{"formula": "hexagonal lanthanum sesquioxide", "sg": "P-3m1", "case": "substitutional Si on the La site adjacent to substitutional Sr on the La site, charge -2, atom: Sr with 7 O at 2.44 to 3.03 Å, part of the defect", "xc": "HSE06 ΔSCF on r2SCAN geometries", "remark": "such values missed their lab check, which had only other elements", "core-level Sr 3d binding-energy shift (relative to Sr on La's site at charge -1) [eV]": 0.31}
{"formula": "ordered Hf0.5Zr0.5O2", "sg": "Pc", "case": "substitutional Sr on the Hf site adjacent to substitutional Y on the Hf site, polar orthorhombic phase, Hf and Zr in alternate (001) planes, charge -1, atom: Sr with 8 O at 2.33 to 3.00 Å, part of the defect", "xc": "r2SCAN ΔSCF", "remark": "such values missed their lab check, which had only other elements", "core-level Sr 3d binding-energy shift (relative to Sr on Hf's site at charge -2) [eV]": 1.10, "initial-state part of the Sr 3d shift (relative to Sr on Hf's site at charge -2) [eV]": 1.09, "final-state (screening) part of the Sr 3d shift (relative to Sr on Hf's site at charge -2) [eV]": 0.01}